Pb2ZrTiO6 (PZT 50/50) [Pmm2, orthorhombic], +1.5% biaxial strain in the (010) plane | GGA-PBEsol | maximum distance from Pb to its first-shell neighbors 2.915 Å | strain along the (010) plane normal -1.020 %